First-principles data

Q: What does the Bethe-Salpeter equation for an X-ray absorption spectrum (on r2SCAN's bands) give for Mg₂InPN₄ [Pc] (remark: at one of N's 4 sites)?
A: The X-ray absorption cross section at the first maximum of the nitrogen K edge from the Bethe–Salpeter equation is 1.15 Mb.

Task: estimate the the Bethe-Salpeter equation for an X-ray absorption spectrum (on r2SCAN's bands) result for Ca₂ZnAsN [P2₁/m].
Answer: X-ray absorption cross section at the first maximum of the nitrogen K edge from the Bethe–Salpeter equation 1.93 Mb